Calculated properties

We ran r2SCAN with HSE06 band edges on the point defect Fe_i in luzonite-type Ga0.75Al0.25As (alloy with ordered site occupancies, growth conditions best suited to forming the defect, μ_Fe − μ_Fe(elemental) = 0 eV) (remark: a lower state may be missing; not checked against measurements) and found that its defect formation energy ΔHD,q (q = +2, EF = EV) is 1.39 eV, its defect formation energy ΔHD,q (q = +1, EF = EV) is 1.52 eV, its defect formation energy ΔHD,q (q = 0, EF = EV) is 2.61 eV and its formation energy for EF in the middle of the band gap is 2.36 eV. We ran hybrid DFT (HSE06) on the point defect Sr_La in hexagonal lanthanum oxide [P-3m1] (μi = μi(pure element) for every species) (remark: a hybrid suits this metal reservoir poorly; not checked against measurements) and found that its defect formation energy ΔHD,q (q = +2, EF = EV) is 2.52 eV. We ran r2SCAN with HSE06 band edges on the point defect Pd_Mg in cubic ordered Mg0.125Zn0.875Se [F-43m] (alloy with ordered site occupancies, growth conditions best suited to forming the defect, μ_Pd − μ_Pd(elemental) = -0.17 eV, μ_Mg − μ_Mg(elemental) = -2.34 eV) (remark: not checked against measurements) and found that its defect formation energy ΔHD,q (q = +2, EF = EV) is 0.88 eV, its defect formation energy ΔHD,q (q = +1, EF = EV) is 0.85 eV, its defect formation energy ΔHD,q (q = 0, EF = EV) is 1.52 eV, its defect formation energy ΔHD,q (q = -1, EF = EV) is 3.07 eV, its defect formation energy ΔHD,q (q = -2, EF = EV) is 5.64 eV and its formation energy for EF in the middle of the band gap is 1.52 eV. When the point defect Sn_Al in magnesium aluminate spinel (growth conditions chosen to minimise the dopant's formation energy, chemical potentials of 0 eV (Sn) and -4.19 eV (Al) referenced to the elements) is calculated with r2SCAN with HSE06 band edges (remark: an unsure finite-size correction; not checked against measurements), the defect formation energy ΔHD,q (q = -3, EF = EV) is 22.86 eV.